Calculated properties

compound, symmetry, system, functional, remark, result, experiment
tetragonal ordered AlP0.6As0.4, "I-4m2, tetragonal", -, PET-MAD-S 1.6 (machine-learned potential), -, B0 74 GPa, -
AlVO4, I-4m2, +1% biaxial strain in the (100) plane, GW (G₀W₀@PBE), -, calculated Eg^dir 1.791 eV, -
AlIn5As6, Cm, +2% uniaxial strain along [010], PET-OMAD-S (machine-learned potential), -, average volume per atom 27.5 Å³ per atom, -
AgCu3O2, Cmce, "+2% biaxial strain in the (001) plane, other dimensions held", DFT (LDA), -, harmonic average of the effective mass of holes over crystal directions 0.379 m_e; strain energy per atom 5.189 meV/atom, -
tetragonal SrPbNb2O6, "P4/mmm, tetragonal", +3% biaxial strain in the (001) plane, optB86b-vdW, -, mean density of states in a window of roughly ±0.2 eV centred on EF 0.334 states/eV per atom; strain energy per atom 25.21 meV/atom; direction-averaged in-plane stress σip (positive for tension) 9.896 GPa, -
tetragonal Ga5P2As2Sb, "I-4m2, tetragonal", -, SCAN, doubtful: it includes the strain energy of another functional's geometry, ΔEf -0.33 eV per atom, -
NbMoS4, -, 2D sheet, DFT-PBEsol, -, mean distance to the closest neighbouring atom 2.409 angstrom; distance between the outermost atomic planes 3.115 angstrom; unit cell dimension a 3.234 angstrom; unit-cell edge length b 5.610 angstrom; mean bond length between the Mo site and its 6 nearest neighbours 2.405 angstrom, -
cubic ordered Mg0.5Zn0.5O, "Fd-3m, cubic", -, DFT-PBEsol, -, energy relative to the R-3m ordering 0.256 meV/atom, -
Mg2STe, P3m1, -, PET-OMat-S (machine-learned potential), -, average volume per atom 28.3 Å³ per atom, -
tetragonal ordered Zr0.5Hf0.5O2, "P-4m2, tetragonal", +2% biaxial strain in the (001) plane, RPBE, -, calculated bandgap 3.91 eV, -
rhombohedral Ba3InFeO6, "R-3c, rhombohedral", -, DFT (r2SCAN), -, maximum local spin moment 4.090 μB, -
hexagonal TiO2, "P6422, hexagonal", -1% biaxial strain in the (0001) plane, GFN1-xTB (tight binding), -, harmonic average of the effective mass of holes over crystal directions 2.630 m_e; strain energy per atom 0.630 meV/atom; direction-averaged in-plane stress σip (positive for tension) -0.592 GPa, "unstrained TiO2 (anatase, I41/amd): hole mass 0.8 m_e"
Bi2SeTe2, -, 2D sheet, hybrid DFT (HSE06), -, calculated bandgap 1.56 eV, -
orthorhombic Ca2YInSe5, "Cmc21, orthorhombic", -, DFT (LDA), -, conduction-band effective mass 0.21 m_e, -
hexagonal HfRe2, "P63/mmc, hexagonal", +1.5% biaxial strain in the (0001) plane, DFT-PBEsol, -, mean density of states in a window of roughly ±0.4 eV centred on EF 0.875 states/eV per atom; strain energy per atom 9.950 meV/atom; direction-averaged in-plane stress σip (positive for tension) 6.180 GPa, -
rhombohedral PtNiSi4, "R-3m, rhombohedral", -, PET-OMat-S (machine-learned potential), -, lowest zone-center optical phonon frequency (negative if imaginary) 55.04 cm⁻¹, -